Within r2SCAN+rVV10, a Pca2_1 ZrO₂ (111) slab in vacuum (5 cation layers) (Ps along c, 2 × (F⁻ adsorbed on the + face, F replacing O on the − face) per cell of area 46 Å²) (remark: not checked against measurements) is found to have a Δd_1,2/d_bulk (cation layers counted from the positive-polarization face) of -0.8 %, a Δd_2,3/d_bulk (cation layers counted from the positive-polarization face) of -2.5 %, a Δd_3,4/d_bulk (cation layers counted from the positive-polarization face) of -2.5 % and a Δd_4,5/d_bulk (cation layers counted from the positive-polarization face) of -0.8 %.
a freestanding (111) membrane of 5 cation layers taken from the rhombohedral R3 polymorph of HfO₂ (indexed on a 5.1 × 5.1 × 5.1 Å cell, at +1.5% biaxial strain, bare, faces named by its polarization as cut) was studied in r2SCAN+rVV10 (remark: this method missed its lab check; the film left that phase as it relaxed, and what it became depends on the search), where its Δd_1,2/d_bulk (cation layers counted from the positive-polarization face) equals -1.6 %, its Δd_2,3/d_bulk (cation layers counted from the positive-polarization face) equals -1.2 %, its Δd_3,4/d_bulk (cation layers counted from the positive-polarization face) equals -1.2 % and its Δd_4,5/d_bulk (cation layers counted from the positive-polarization face) equals -1.6 %.
Within r2SCAN+rVV10, a free-standing (101̄0)-cut membrane of corundum-structured Al₂O₃ (R3̄c) comprising 12 cationic layers (3 O removed from each face of the 62 Å² slab cell with 2 F added for each one, indexed using cell edges of 4.8, 4.8 and 13.0 Å) (remark: not checked against measurements) is found to have a deviation of the cation interplanar spacing d_1,2 from its bulk value (planes indexed from the surface, averaged over the two film surfaces) of -0.2 %, a deviation of the cation interplanar spacing d_2,3 from its bulk value (planes indexed from the surface, averaged over the two film surfaces) of 1.7 %, a deviation of the cation interplanar spacing d_3,4 from its bulk value (planes indexed from the surface, averaged over the two film surfaces) of -1.1 %, a deviation of the cation interplanar spacing d_4,5 from its bulk value (planes indexed from the surface, averaged over the two film surfaces) of 0.4 %, a deviation of the cation interplanar spacing d_5,6 from its bulk value (planes indexed from the surface, averaged over the two film surfaces) of -0.2 % and a deviation of the cation interplanar spacing d_6,7 from its bulk value (planes indexed from the surface, averaged over the two film surfaces) of 0.2 %.
Within r2SCAN+rVV10, a free-standing (001) film of 6 cation layers cut from anatase (I41/amd) TiO2 (at -2% biaxial strain, bare) (remark: this method missed its lab check) is found to have a deviation of the cation interplanar spacing d_1,2 from its bulk value (planes indexed from the surface, averaged over the two film surfaces) of -2.7 %, a deviation of the cation interplanar spacing d_2,3 from its bulk value (planes indexed from the surface, averaged over the two film surfaces) of 0.3 % and a deviation of the cation interplanar spacing d_3,4 from its bulk value (planes indexed from the surface, averaged over the two film surfaces) of -0.1 %.
a free-standing (101) film of 5 cation layers cut from monoclinic (P21/c) Hf0.5Zr0.5O2 (Hf and Zr in alternate planes, bare) was studied in r2SCAN+rVV10 (remark: this method missed its lab check), where its expansion (+) or contraction (−) of the 1–2 cation layer spacing relative to bulk (numbering starts at the face with the higher vacuum level) equals -19.2 %, its expansion (+) or contraction (−) of the 2–3 cation layer spacing relative to bulk (numbering starts at the face with the higher vacuum level) equals 10.6 %, its expansion (+) or contraction (−) of the 3–4 cation layer spacing relative to bulk (numbering starts at the face with the higher vacuum level) equals 22.7 % and its expansion (+) or contraction (−) of the 4–5 cation layer spacing relative to bulk (numbering starts at the face with the higher vacuum level) equals -31.7 %.
Within r2SCAN+rVV10, a freestanding ZnO thin film with (101̄0) orientation and 6 cation layers derived from the wurtzite structure (P63mc) (3 adsorbed HF per face in a 2×1 cell (34 Å²)) (remark: not checked against measurements) is found to have a deviation of the cation interplanar spacing d_1,2 from its bulk value (planes indexed from the surface, averaged over the two film surfaces) of 2.1 %, a deviation of the cation interplanar spacing d_2,3 from its bulk value (planes indexed from the surface, averaged over the two film surfaces) of 0.2 % and a deviation of the cation interplanar spacing d_3,4 from its bulk value (planes indexed from the surface, averaged over the two film surfaces) of 0.1 %.
an isolated slab of 6 cation layers cleaved from bulk rutile GeO₂ (P42/mnm) along the (001) plane (nothing adsorbed on either face) was studied in r2SCAN+rVV10 (remark: this method missed its lab check), where its deviation of the cation interplanar spacing d_1,2 from its bulk value (planes indexed from the surface, averaged over the two film surfaces) equals -31.8 %, its deviation of the cation interplanar spacing d_2,3 from its bulk value (planes indexed from the surface, averaged over the two film surfaces) equals 24.7 % and its deviation of the cation interplanar spacing d_3,4 from its bulk value (planes indexed from the surface, averaged over the two film surfaces) equals -18.7 %.